DFT results

r2SCAN+rVV10 predicts that the band of the Si-O stretch of OH bonded to Si (mixed with the bend of OH bonded to Si; motion of the slab's own bonds; the higher in wavenumber of 2 such; one mode per cell) at the reacting site before the step O-H* + Ir(MeCp)(chd) → O-Ir(chd)* + MeCpH (chd = 1,3-cyclohexadiene) on hydroxylated (101) face of α-cristobalite SiO2 with 4.9 OH nm⁻² present as single silanols (cell area 1.6 nm²) (remark: such values missed their lab check in r2SCAN+rVV10) has a harmonic wavenumber of 954 cm-1.